Computed values

## amorphous SiO2 with 4.1 OH/nm², reaction pyrrole → NC4H4* + H* (by N-H scission, opening one of the surface's Si-O bonds), A = 1.45 nm², P = 10 Pa
transition-state theory on ωB97M-V//r2SCAN+rVV10 results
remark: r2SCAN+rVV10 missed its lab check on sticking probabilities; one patch of a glass that a learned potential made; the adsorbed and transition states count from slightly different forms of the surface; the slab has a lower form; with estimated vibrations
log10 of the first-order rate constant for reaction of the adsorbed species, in s⁻¹, at 250 °C: -9.4